Computed values

When MgCdZn2Ge2O8 in Imm2 is calculated with PBE+D3(BJ) (remark: doubtful: it includes the strain energy of another functional's geometry), the ΔE_mix vs. Imma CdZnGeO₄ and Imma MgZnGeO₄ is 12.98 meV per atom.